Calculations on VSe5 [Cmcm] (at T = 600 K) with r²SCAN+rVV10 yield a median speed (heat carriers along the best direction) of 1.8 km/s and a median lifetime (heat carriers along the best direction) of 4.6 ps.

With r2SCAN meta-GGA, we obtain for Sr3ScIrO6 [R-3c] (at T = 600 K) a frequency below which heat is carried (50%) of 77 cm-1 and a frequency below which heat is carried (90%) of 263 cm-1.